Computed values

crystal, symmetry, case, theory, remark, result
Mg2C, Fm-3m, -, GW (G0W0 from HSE06), -, calculated width of the largest electronic gap close to EF 1.260 eV; calculated HOMO-LUMO gap 1.260 eV
CaLaZn intermetallic, #107, "Ca_Zn^0, 27-atom cell, from the pure elements", DFT (r2SCAN), -, E_f 1.51 eV
InBiTe2, R3m, "(11-20) surface, 11.0 Å film", hybrid DFT (HSE06), -, EA 3.59 eV
titanium tin sulfide TiSnS4, #17, "V_Ti^0, 24-atom cell", GW (G0W0 from r2SCAN), -, calculated width of the largest electronic gap close to EF 1.404 eV; calculated HOMO-LUMO gap 1.404 eV
TiMo intermetallic, #59, "(100) slab, 6.6 Å film", DFT (r2SCAN), -, E_vac − EF 4.62 eV
SbS2, #12, "Bi_Sb (site 2 of 2), 1 in 12", HSE06+D3(BJ), -, substitutional energy -0.30 eV
Hf2RhZn intermetallic, #123, "(110) slab, 4.6 Å film", DFT (PBEsol), doubtful, density of states N(E) averaged over approximately EF ± 0.2 eV 1.344 states/eV per atom
PdNiZnIn intermetallic, #216, "(110) slab, 10.9 Å film", hybrid DFT (HSE06), -, E_vac − EF 4.52 eV
HfZr3NbN5, I4mm, "neutral C interstitial, 50-atom cell, from the pure elements", DFT (r2SCAN), doubtful, E_f 5.61 eV
Zn4SSeTe2, #160, "V_Te^0 (site 2 of 2), 32-atom cell", hybrid DFT (HSE06), -, calculated width of the largest electronic gap close to EF 1.210 eV; calculated HOMO-LUMO gap 1.210 eV
ilmenite-type calcium metastannate, -, "Hf_Ca, 1 in 6", optB88-vdW, doubtful: it includes the strain energy of another functional's geometry, substitutional energy -0.47 eV
CuAu-type IrNb, -, "Pd_Ir, 1 in 16", SevenNet-0 (machine-learned potential), -, substitutional energy 0.67 eV
Ni2NbTe2Se, #2, "Ni_Se^0, 36-atom cell", BEEF-vdW, -, density of states N(E) averaged over approximately EF ± 0.4 eV 0.677 states/eV per atom
Na2SnF6, P-31m, "neutral F vacancy, 27-atom cell, from the pure elements", DFT (PBEsol), -, E_f 4.72 eV
InGa2P3, P-4m2, "neutral Ga vacancy (site 1 of 2), 24-atom cell", hybrid DFT (HSE06), "doubtful: a missing or small moment may come from starting with too little spin, or none", calculated width of the largest electronic gap close to EF 1.533 eV
Mg3Au2Ag2 intermetallic, #166, -, MACE-MPA-0 (machine-learned potential), -, elastic stiffness constant C44 17.49 GPa; Hill-averaged Poisson ratio 0.382; longitudinal wave velocity of the polycrystalline aggregate 3.176 km/s; isotropic aggregate VS 1.388 km/s; θD from elastic constants 177.2 K
MnFe3Co intermetallic, #44, "(010) slab, 3.5 Å film", DFT (PBEsol), -, nearest-neighbor distance averaged over all atoms 2.381 Å; separation of the film's two opposite outermost atomic planes 2.226 Å; minimum nearest-neighbour distance 2.369 Å
VSb3Se8, #166, "2D form, 2 layers", DFT (r2SCAN), -, calculated bandgap energy 0.00 eV
γ-molybdenum monocarbide, -, "Ga_Mo, 1 in 18", r2SCAN+SOC, -, density of states N(E) averaged over approximately EF ± 0.4 eV 0.281 states/eV per atom
YMn₂Ge₂, "I4/mmm, No. 139", "neutral Y-on-Mn antisite, 25-atom cell", PBEsol+DMFT, -, highest long-lived on-site d-electron moment in the paramagnetic (PM) phase 3.064 μ_B; largest equal-time local magnetic moment of any d shell 3.336 μ_B
Zr2CoGa3 intermetallic, #194, "(10-10) slab, 4.5 Å film", DFT (PBEsol), -, calculated bandgap energy 0.00 eV
tantalum titanium oxide TaTi2O6, #136, "Cl_O (site 1 of 2), 1 in 24", hybrid DFT (HSE06), -, density of states N(E) averaged over approximately EF ± 0.4 eV 0.040 states/eV per atom; spin polarisation near the Fermi level 79.73 %; total magnetic moment per cell 5 μ_B; largest single-site spin moment (m_max) 0.637 μ_B
RbCsBr2F12, #166, -, LAK, doubtful: it includes the strain energy of another functional's geometry, ΔEf -1.63 eV per atom
Cr2Ti4C3N3, #156, "Ti_Cr^0 (next to 3 C and 3 N), 48-atom cell", r2SCAN+rVV10, -, density of states N(E) averaged over approximately EF ± 0.4 eV 0.214 states/eV per atom; spin polarisation near the Fermi level -23.35 %; total magnetic moment per cell 16.29 μ_B; largest single-site spin moment (m_max) 2.413 μ_B
palladium antimonide Pd3Sb2, #72, "(010) slab, 10.9 Å film", DFT (LDA), -, E_vac − EF 4.65 eV
NiCuSn2 intermetallic, #164, "(11-20) slab, 8.0 Å film", DFT (r2SCAN), -, density of states N(E) averaged over approximately EF ± 0.2 eV 0.620 states/eV per atom
barium copper silicide BaCuSi, #187, "Pd_Cu, 1 in 12", MS0, doubtful: it includes the strain energy of another functional's geometry, substitutional energy -0.90 eV
potassium lithium lutetium antimonide KLi2LuSb2, #164, "Ti_Lu, 1 in 4", rMS-RPBEl, "doubtful: the moment doesn't fit the electron count, so bands are partly filled on this k-mesh", total magnetic moment per cell 1.181 μ_B; largest single-site spin moment (m_max) 1.259 μ_B
aluminum indium oxide AlInO3, #12, -, DFT (PBEsol), -, ΔEf -2.36 eV per atom
ilmenite zinc tin trioxide (11-20), -, 10.6 Å film, DFT (LDA), doubtful: it includes the strain energy of another functional's geometry, surface energy 1.48 J/m²
LaMnIn5 intermetallic, #123, "V_In^0 (11-fold site), 28-atom cell", r2SCAN+rVV10, -, density of states N(E) averaged over approximately EF ± 0.4 eV 0.483 states/eV per atom; spin polarisation near the Fermi level -14.19 %; total magnetic moment per cell 13.93 μ_B; largest single-site spin moment (m_max) 3.973 μ_B
scandium gallium aluminum nitride ScGa3Al3N7, #8, "C_N (site 3 of 7), 1 in 21", PET-OMat-S (machine-learned potential), -, substitutional energy 3.98 eV